Computed values

Formula & Space group & Case & Functional & Remark & Result \\
\hline
BeAg2GeSe4 & I-4 & - & a search for surface states (r2SCAN) & may differ on a face or cut of like energy; a learned potential puts a cut that couldn't be used 0.08 J/m² lower & calculated intrusion of empty surface bands into the bulk gap 0.13 eV; calculated in-gap extent of occupied surface states above the bulk VBM 0.31 eV; calculated total extent of surface states into the band gap 0.44 eV \\
ordered CsIn0.5Ga0.5F3(0001) surface & R-3m & another cut & r2SCAN+rVV10 & may be polar & surface formation energy 0.3 J/m2 \\
Ac6Ba2N7 & R-3m & - & r²SCAN & - & calculated band gap of the free-standing monolayer 0.00 eV \\
hollandite-type Ti6BaO12 & I4/m & - & r2SCAN+U & the magnetic order is undecided & largest atom-resolved magnetic moment 0.33 μ_B; volume magnetization μ_0M 0.10 T; E(lowest non-FM order) − E(FM) 0.0 meV per magnetic atom \\
Ba4Ti3O10 & C2/c & - & r²SCAN & - & modulus of rigidity 24 GPa; tensile modulus 63 GPa \\
Al3CdSb3Te & Pmm2 & - & r²SCAN & - & modulus of rigidity 26 GPa; tensile modulus 67 GPa \\
GeC11F24 & P1 & - & rev-vdW-DF2 & - & total magnetic moment per atom 0.0 Bohr magnetons per atom \\
MgLaB5O10 & P21/c & - & r²SCAN & - & mass density 3.94 g cm⁻³; formation energy with respect to competing phases -17 meV/atom; crystal binding energy relative to isolated atoms 6.74 eV per atom \\
Ta3CoS6(0001) surface & P6322 & slab: large & RPBE & - & H adsorption energy (RPBE) 0.20 eV; OH adsorption energy (RPBE) -0.32 eV; RPBE-calculated ΔE_ads(H) − ΔE_ads(OH) 0.52 eV \\
BaNaHO & F-43m & - & HSE & - & calculated direct gap E_g^dir 3.71 eV; bandgap calculated with spin–orbit coupling (SOC) 3.59 eV \\
HfMgAc2Te6 & P21/c & - & r2SCAN+rVV10 & - & modulus of rigidity 28 GPa; tensile modulus 71 GPa \\
Ta2Co3IrGa2 & P-4m2 & - & r2SCAN, from the Fermi surface & - & mean intraband plasma frequency 2.15 eV \\
CuHf & P4/nmm & - & GGA-PBEsol & - & ΔH_f -0.2 eV per atom \\
VTiSb4(1 0 1) surface & P2/m & - & r²SCAN & - & work function 4.8 eV \\
TaFeAl & Cmcm & - & r²SCAN & - & volume per atom 14 Å³ per atom \\
OsAs2Se & P21/c & temperature: 300 & a constant relaxation time in r2SCAN with spin-orbit coupling & - & thermopower of the undoped material at room temperature 77 μV K⁻¹ \\